a free-standing (111) film of 3 cation layers cut from polar orthorhombic (Pca21) HfO2, polar axis c, in-plane lattice relaxed, with areas as cut, bare / r²SCAN+rVV10 (remark: not checked against measurements) / relative polar displacement (film center/bulk, along P_bulk): 71 % / in-plane polar displacement of cations relative to anions at the film centre (magnitude): 0.202 Å / polar cation shift u⊥ w.r.t. anions (film center, toward the + face): 0.069 Å
slab model of the orthorhombic Pca21 ZrO2 (111) surface (free-standing, 5 cation layers), c as the polar axis, biaxial strain of +1.5%, no adsorbates / r²SCAN+rVV10 (remark: not checked against measurements) / relative polar displacement (film center/bulk, along P_bulk): 74 % / in-plane polar displacement of cations relative to anions at the film centre (magnitude): 0.204 Å / polar cation shift u⊥ w.r.t. anions (film center, toward the + face): 0.059 Å